Compound & Space group & System & Functional & Remark & Surface energy [J/m²] & lab value \\
\hline
PtTe & P42/mmc & (101) surface, 3.4 Å film & HISS & doubtful: it includes the strain energy of another functional's geometry & 0.86 & - \\
Ba3WO6 & C2/m & (010) surface, 6.1 Å film & r²SCAN & - & 0.63 & - \\
orthorhombic MgLa2 (100) surface & Cmcm & 5.7 Å film & r2SCAN+D4 & - & 0.87 & - \\
FeNbGe2 & P4/nmm & (100) surface, 5.4 Å film & PET-OMat-S (machine-learned potential) & - & 1.76 & - \\
rhombohedral Y2Ga2Se (11-20) surface & R-3m & 8.2 Å film & rSCAN & doubtful: it includes the strain energy of another functional's geometry & 1.23 & - \\
tetragonal Ti5Zn2Al (100) surface & I4/mmm & 7.9 Å film & PBEsol & - & 1.94 & - \\
anatase TiO2 (101) surface & I41/amd & 7.0 Å film & HSE06 & - & 0.51 & TiO2 (anatase, I41/amd): mean surface energy = 0.7 J/m² \\
In3Sn & I4/mmm & (100) surface, 7.0 Å film & PBEsol & - & 0.47 & - \\
orthorhombic LiO2 (001) surface & Pbca & 3.7 Å film & vdW-DF3-opt1 & doubtful: it includes the strain energy of another functional's geometry & 0.46 & - \\
NbW3Mo6 & P21/m & (010) surface, 8.9 Å film & r2SCAN+SOC & doubtful: it includes the strain energy of another functional's geometry & 3.12 & - \\
monoclinic VB3 (001) surface & C2/m & 5.5 Å film & r2SCAN+rVV10 & - & 3.05 & - \\
monoclinic Ti2Mo3Si4 (010) surface & P21/c & 13.2 Å film & PBEsol & - & 2.40 & - \\
tetragonal Cs3TaO4 (100) surface & I-42m & 15.3 Å film & r2SCAN+D3(BJ)-ATM & - & 0.34 & - \\
tetragonal K3NiO2 (100) surface & P42/mnm & 6.0 Å film & PBEsol & - & 0.49 & - \\
monoclinic Cu3O2F2 (010) surface & P21/c & 9.0 Å film & r²SCAN & - & 0.81 & - \\
tetragonal Ag4Zn3 (100) surface & I4/mmm & 7.6 Å film & r²SCAN & - & 1.10 & - \\